a rocksalt MgO/BeO (111) superlattice (2 and 1 cation planes in turn, stress-free) was studied in PBEsol (remark: not checked against measurements; the rock-salt cell is probably only metastable; the rock-salt cell is far from its ideal form), where its total energy referenced to 0.667 NaCl-type MgO plus 0.333 wurtzite-type BeO equals 343.7 meV per formula unit.